the gas-phase protolysis Ga(OH)F2 + H2O → Ga(OH)2F + HF by ωB97X-D3(BJ) => d(Ga–O) of the new bond in the first product 1.76 Å, Mayer bond order (MBO) of the newly formed Ga–O bond in the first product 1.20, Ga Hirshfeld charge (first product) 0.73 e, length of the new hydrogen–fluorine bond in the second reaction product 0.93 Å, second-product Mayer bond order for the newly created H–F bond 0.97